dissociation of adsorbed Ni(CH2CHCH2)(CH2CHCH) into adsorbed Ni(CH2CHCH2) and CH2CHCH on the Al-terminated Ni2Al3(10-11) surface / optB88-vdW//rev-vdW-DF2 (remark: this method puts whole depositions too far uphill) / ΔrE for separately adsorbed species -0.07 eV